DFT results

Task: estimate the r²SCAN result for a Zn atom (bonded to 4 O at 1.93 to 2.15 Å) in amorphous InGaZnO4 (defect-free, quenched sample 2) (remark: such values missed their lab check; a learned potential made the glass; the sign means little, as η is near 1).
Answer: quadrupole coupling C_Q of ⁶⁷Zn -23.8 MHz and field-gradient asymmetry η 0.97